{"compound": "adsorbate-free β-Si₃N₄(0001)", "system": "Br atom (bonded to Si of the surface) of reacted HBr (split into Br (on Si) and H (on N)), coverage 0.67 × 10¹⁴ cm⁻²", "method": "r²SCAN ΔSCF on r²SCAN+rVV10 geometries", "remark": "not checked against measurements; the surface is metastable, as it has a lower form; other products may be lower", "core-level Br 3d5/2 binding-energy shift (relative to Br bonded to H in gaseous HBr) [eV]": -2.35, "initial-state part of the Br 3d5/2 shift (relative to Br bonded to H in gaseous HBr) [eV]": -0.29, "final-state (screening) part of the Br 3d5/2 shift (relative to Br bonded to H in gaseous HBr) [eV]": -2.06}
{"compound": "monoclinic HfO₂(1̄11) hydroxylated to 2.3 bridged and 2.3 terminal OH groups/nm²", "system": "Br atom (in Br3Hf; bonded to Hf, and to Hf of the surface; Br-Hf 2.66 Å, Br-surface Hf 2.87 Å) of the adsorbed product of the step O-H* + HfBr4 → O-HfBr3* + HBr, coverage 0.76 × 10¹⁴ cm⁻²", "method": "HSE06 ΔSCF on r²SCAN+rVV10 geometries", "remark": "not checked against measurements; the product may have lower forms", "core-level Br 3d5/2 binding-energy shift (relative to Br bonded to Hf in gaseous HfBr4) [eV]": -2.07}
{"compound": "bare Cu(111)", "system": "Br atom (bonded to Ti, and to Cu of the surface; one of 2 alike) of intact adsorbed TiBr4, coverage 1.14 per nm²", "method": "r²SCAN ΔSCF on r²SCAN+rVV10 geometries", "remark": "not checked against measurements", "core-level Br 3d5/2 binding-energy shift (relative to Br bonded to Ti in gaseous TiBr4, after adding the adsorbate-free surface's work function) [eV]": -2.32, "initial-state part of the Br 3d5/2 shift (relative to Br bonded to Ti in gaseous TiBr4, after adding the adsorbate-free surface's work function) [eV]": -0.06, "final-state (screening) part of the Br 3d5/2 shift (relative to Br bonded to Ti in gaseous TiBr4, after adding the adsorbate-free surface's work function) [eV]": -2.26}
{"compound": "dried amorphous SiO2, with strained, exposed Si and 1.4 free OH per nm²", "system": "Br atom (in Br3Hf; bonded to Hf; one of 2 alike) of reacted HfBr4 (split into Br3Hf (on O and Si) and Br (on Si)), coverage 0.69 per nm²", "method": "r²SCAN ΔSCF on r²SCAN+rVV10 geometries", "remark": "not checked against measurements; one small patch, and a learned potential made the glass; the surface is metastable, as it has a lower form; other products may be lower", "core-level Br 3d5/2 binding-energy shift (relative to Br bonded to Hf in gaseous HfBr4) [eV]": -1.69, "initial-state part of the Br 3d5/2 shift (relative to Br bonded to Hf in gaseous HfBr4) [eV]": -0.96, "final-state (screening) part of the Br 3d5/2 shift (relative to Br bonded to Hf in gaseous HfBr4) [eV]": -0.73}